Computed values

Within r2SCAN meta-GGA, SrPb$_{3}$S$_{4}$ (#65) (remark: doubtful) is found to have a mean electronic dielectric constant ε$_{∞}$ of 9.870 and a directionally averaged long-wavelength refractive index of 3.142.

distrontium silicate (#70) was studied in MACE-MPA-0 (machine-learned potential), where its bulk modulus B equals 84 GPa.

Within DFT (PBEsol), InAl$_{2}$PSb$_{2}$ (#156) is found to have an elastic stiffness coefficient c$_{33}$ of 111.0 GPa, an elastic stiffness coefficient c$_{44}$ of 24.30 GPa, a Poisson's ratio from the Hill-averaged bulk and shear moduli of 0.291, a calculated Vickers hardness (empirical relation) of 4.074 GPa, a v$_{L}$ (polycrystal) of 4.552 km/s and a transverse wave speed c$_{T}$ in a polycrystalline solid of 2.471 km/s.

SrGaP (P3m1) was studied in r2SCAN meta-GGA, where its crystal density equals 4.266 g/cc, its mean nearest-neighbour distance equals 2.707 Å, its lattice parameter a equals 4.031 Å, its lattice parameter c equals 5.210 Å and its mean bond length between the P site and its 3 nearest neighbours equals 2.536 Å.

SrMgO2 (P4/nmm) (on the lattice of BaMgO2) was studied in r2SCAN meta-GGA, where its calculated E$_{gap}$ equals 3.32 eV.

Within r2SCAN+D4, ordered Mg$_{0.75}$Hg$_{0.25}$S (#215) (at 3 GPa) is found to have a cell volume per atom of 22.1 Å3/atom.

ZnN$_{6}$ (#5) was studied in PET-OMat-S (machine-learned potential), where its lowest zone-center optical phonon frequency (negative if imaginary) equals 50.03 cm⁻¹.

NiCuPb2 (P-3m1) was studied in PET-OMat-S (machine-learned potential) (remark: without LO-TO splitting), where its highest optical phonon frequency at Γ equals 209 cm⁻¹.

Within r2SCAN meta-GGA, InGaAs2 (Cm) (+1.5% biaxial strain in the (001) plane) is found to have a lattice parameter a of 15.65 Å, a unit-cell parameter b of 4.209 Å, a lattice parameter c of 7.176 Å, a crystal density of 5.337 g/cc, a mean nearest-neighbour distance of 2.519 Å and a shortest In nearest-neighbour distance of 2.615 Å.

Within DFT-LDA, HfTiN2S (I4mm) (+1% biaxial strain in the (001) plane, other dimensions held) is found to have a strain energy per atom of 3.206 meV atom⁻¹ and a mean in-plane stress (negative in compression) of 2.935 GPa.

Within PET-MAD-S 1.6+D3(BJ) (machine-learned potential), K2ThSnSeS3 (Pm) is found to have a transverse wave speed c$_{T}$ in a polycrystalline solid of 2.363 km/s and a θ$_{D}$ from elastic constants of 255.7 K.

InSbS$_{3}$ (#31) was studied in PBEsol+D3, where its calculated minimum vertical band gap equals 0.811 eV.

Within r2SCAN+D3(BJ), ZnSF (#5) is found to have a calculated E$_{gap}$ of 2.59 eV.

Within r2SCAN meta-GGA, KAg$_{3}$HfSe$_{4}$ (#215) is found to have a total (electronic + ionic) dielectric constant of 6.1.

Ruddlesden-Popper K$_{3}$Zn$_{2}$F$_{7}$ (+2.4% biaxial strain in the (100) plane) was studied in PET-MAD-S 1.6 (machine-learned potential), where its strain energy per atom equals 5.795 meV atom⁻¹ and its mean in-plane stress (negative in compression) equals 2.559 GPa.

V$_{3}$W$_{5}$ (#229) (+1.5% biaxial strain in the (110) plane) was studied in PET-OMat-S (machine-learned potential), where its cell volume per atom equals 15.3 Å3/atom.